Calculated properties

According to PET-OMAD-S (machine-learned potential), MgPt2Si2 in C2/m has a modulus of rigidity (Hill average) of 47.69 GPa, an E_Hill of 128.1 GPa, a ν_H of 0.343, a speed of sound (longitudinal, polycrystalline) of 4.563 km/s, a shear sound speed (polycrystalline) of 2.233 km/s and a Θ_D (elastic) of 294.2 K. At the MACE-MPA-0 (machine-learned potential) level, rhombohedral Na2PbHgCl6 in R3, no. 146 (uniaxially strained by +1.5% along [1-100]) shows a ΔE vs. the undeformed cell of 0.351 meV per atom and a longitudinal stress in uniaxial tension (+) or compression (−) of 0.264 GPa. According to rev-vdW-DF2, HfTaIn4 in P4/mmm (+2% biaxial strain in the (001) plane) has an average volume per atom of 23.3 Å³ per atom. According to PET-MAD-S 1.6 (machine-learned potential), tetragonal Ni2CuSn in I4/mmm, no. 139 (remark: without LO-TO splitting) has a maximum zone-center phonon frequency (no LO-TO splitting) of 240 cm^-1.